Computed values

Cr3PtN (Pm-3m)
functional: r2SCAN+rVV10
D(E) averaged from about 0.4 eV below to about 0.4 eV above E$_F$: 1.234 states/eV per atom

AlB2-type MgB$_2$ (P6/mmm, No. 191)
functional: OFR2
D(E) averaged from about 0.4 eV below to about 0.4 eV above E$_F$: 0.225 states/eV per atom

LaNiO$_3$ (Imma, No. 74)
functional: DFT (PBEsol)
D(E) averaged from about 0.4 eV below to about 0.4 eV above E$_F$: 0.406 states/eV per atom

ordered W$_{0.75}$Mo$_{0.25}$Ta$_2$ (Immm, No. 71)
functional: r2SCAN meta-GGA
D(E) averaged from about 0.4 eV below to about 0.4 eV above E$_F$: 0.921 states/eV per atom
ω$_{max}$(Γ) of the simulation cell: 216.9 1/cm
ΔE$_{mix}$ vs. Fm$\bar{3}$m WMo$_3$ and Fm$\bar{3}$m WTa$_3$: -45.00 meV/atom

Zr$_2$Pt$_2$Se$_7$Te (P3m1, No. 156), +1% [1$\bar{1}$00] uniaxial strain
functional: r2SCAN+D3(BJ)
D(E) averaged from about 0.4 eV below to about 0.4 eV above E$_F$: 0.198 states/eV per atom
ΔE vs. the undeformed cell: 0.846 meV/atom
axial stress under uniaxial loading (tensile positive): 1.119 GPa

Au$_4$O$_3$ (I4$_1$/amd, No. 141)
functional: r2SCAN+D3(BJ)-ATM
D(E) averaged from about 0.4 eV below to about 0.4 eV above E$_F$: 0.329 states/eV per atom

TaW$_3$Se$_7$Te (P3m1, No. 156)
functional: SCAN
D(E) averaged from about 0.4 eV below to about 0.4 eV above E$_F$: 0.246 states/eV per atom

TaVGa2 (Pm)
functional: optPBE-vdW
D(E) averaged from about 0.4 eV below to about 0.4 eV above E$_F$: 0.475 states/eV per atom

Mg2ScWS5O (P1)
functional: r2SCAN+D3(BJ)-ATM
D(E) averaged from about 0.4 eV below to about 0.4 eV above E$_F$: 0.298 states/eV per atom
ΔE$_{mix}$ vs. R3 Mg$_2$ScWO$_6$ and R3 Mg$_2$ScWS$_6$: 55.97 meV/atom

W3Zn2CdAl6 (Fmmm)
functional: HSE06 hybrid DFT
D(E) averaged from about 0.4 eV below to about 0.4 eV above E$_F$: 0.065 states/eV per atom

LuScTi$_4$Co$_6$ (I4/mmm, No. 139), under 2.5 GPa
functional: r2SCAN meta-GGA
D(E) averaged from about 0.4 eV below to about 0.4 eV above E$_F$: 0.439 states/eV per atom
near-E$_F$ spin polarization: 63.11 %
largest local magnetic moment (spin contribution): 1.294 Bohr magnetons

Zr$_2$MoWGe$_4$Si$_4$ (C222, No. 21)
functional: DFT (PBEsol)
D(E) averaged from about 0.4 eV below to about 0.4 eV above E$_F$: 0.339 states/eV per atom
Voigt–Reuss–Hill shear modulus: 97.63 GPa
Young's modulus (Voigt–Reuss–Hill average): 241.1 GPa
Poisson's ratio (Voigt–Reuss–Hill average): 0.235
longitudinal sound velocity v$_l$ (polycrystalline): 6.035 km/s
transverse acoustic velocity v$_T$ in polycrystalline form: 3.553 km/s

Pt5S3Se5Te2 (P3m1), -2% biaxial strain in the (0001) plane
functional: rVV10
D(E) averaged from about 0.4 eV below to about 0.4 eV above E$_F$: 0.307 states/eV per atom
ΔE vs. the undeformed cell: 8.224 meV/atom
average in-plane stress (tensile positive): -3.054 GPa

TiAgGa (Amm2)
functional: MS-B86bl
D(E) averaged from about 0.4 eV below to about 0.4 eV above E$_F$: 0.700 states/eV per atom

ordered Ta$_{0.5}$Nb$_{2.5}$Si$_2$ (P4/m, No. 83)
functional: r2SCAN meta-GGA
D(E) averaged from about 0.4 eV below to about 0.4 eV above E$_F$: 0.521 states/eV per atom
ω$_{max}$(Γ) of the simulation cell: 473.5 1/cm
ΔE$_{mix}$ vs. P4/mbm Nb$_3$Si$_2$ and P4/mbm Ta$_3$Si$_2$: -11.55 meV/atom

IrPb (Cmcm, No. 63)
functional: HISS
D(E) averaged from about 0.4 eV below to about 0.4 eV above E$_F$: 0.308 states/eV per atom

Pd3PtAu2In6 (Immm)
functional: r2SCAN meta-GGA
D(E) averaged from about 0.4 eV below to about 0.4 eV above E$_F$: 0.273 states/eV per atom
ω$_{max}$(Γ) of the simulation cell: 156.8 1/cm
ΔE$_{mix}$ vs. Fm$\bar{3}$m PdPtIn$_2$ and Fm$\bar{3}$m PdAuIn$_2$: -5.807 meV/atom

Ti3V3Al2C4 (P-3m1)
functional: DFT (PBEsol)
D(E) averaged from about 0.4 eV below to about 0.4 eV above E$_F$: 0.411 states/eV per atom
Voigt–Reuss–Hill shear modulus: 147.9 GPa
Young's modulus (Voigt–Reuss–Hill average): 350.4 GPa
elastic tensor component C$_{11}$: 391.0 GPa
elastic tensor component C$_{12}$: 78.74 GPa
elastic tensor component C$_{13}$: 97.28 GPa

SrPdAuSi2 (F222)
functional: DFT-LDA
D(E) averaged from about 0.4 eV below to about 0.4 eV above E$_F$: 0.443 states/eV per atom

ZrNbAl$_4$ (P6/mmm, No. 191)
functional: SCAN
D(E) averaged from about 0.4 eV below to about 0.4 eV above E$_F$: 0.712 states/eV per atom

Ta$_2$HfNbC$_2$ (P$\bar{1}$, No. 2)
functional: r2SCAN meta-GGA
remark: doubtful: this method may have relaxed the cell to another structure than the given one
D(E) averaged from about 0.4 eV below to about 0.4 eV above E$_F$: 0.490 states/eV per atom
ω$_{max}$(Γ) of the simulation cell: 655.3 1/cm

PdNiSn$_4$ (P4/mmm, No. 123)
functional: TM
D(E) averaged from about 0.4 eV below to about 0.4 eV above E$_F$: 0.395 states/eV per atom

VPd (P4/nmm, No. 129)
functional: DFT (PBEsol)
D(E) averaged from about 0.4 eV below to about 0.4 eV above E$_F$: 0.999 states/eV per atom
ω$_{max}$(Γ) of the simulation cell: 261.2 1/cm

Sc$_6$In$_4$AlGa (I4/mmm, No. 139)
functional: r2SCAN meta-GGA
D(E) averaged from about 0.4 eV below to about 0.4 eV above E$_F$: 0.770 states/eV per atom
ω$_{max}$(Γ) of the simulation cell: 301.9 1/cm
ΔE$_{mix}$ vs. P4/mmm Sc$_3$In$_2$Al and P4/mmm Sc$_3$In$_2$Ga: 3.918 meV/atom